* trigonal LuNa3Sb2F12 (P3, trigonal): DFT (r2SCAN) calculated band gap 5.0 eV